Calculated properties

Ba₃Mo₂O₉ (P6₃/mmc), ion: Cu, by: interstitial, directions: 1 / r2SCAN (on a learned potential's structures, which DFT didn't relax again where its forces were small, with any size correction from that potential's own relaxations) / Em(Cu_i): 1.77 eV